Calculated properties

harmonic transition-state theory on r2SCAN+rVV10//rev-vdW-DF2 gives the elementary step CH2NH* + * → CH2* + NH* on Ru(0001) (remark: the same calculation in rev-vdW-DF2 missed its lab check on barriers) a base-10 logarithm of the forward reaction rate constant in s⁻¹ at 200 °C of 3.1, a base-10 logarithm of the forward reaction rate constant in s⁻¹ at 300 °C of 4.9, a base-10 logarithm of the forward reaction rate constant in s⁻¹ at 400 °C of 6.2, a lg(k_rev/s⁻¹) at 300 °C, site-normalised, unit coverages of -5.4 and a log10 of the reaction probability per incident gas molecule at 300 °C of 0.0.
harmonic transition-state theory on r2SCAN+rVV10//rev-vdW-DF2 gives the elementary step CCCHO* + * → HCO* + C2* on Mo(110) (remark: the same calculation in rev-vdW-DF2 missed its lab check on barriers) a base-10 logarithm of the forward reaction rate constant in s⁻¹ at 200 °C of 5.5, a base-10 logarithm of the forward reaction rate constant in s⁻¹ at 300 °C of 6.9, a base-10 logarithm of the forward reaction rate constant in s⁻¹ at 400 °C of 7.9 and a lg(k_rev/s⁻¹) at 300 °C, site-normalised, unit coverages of 1.3.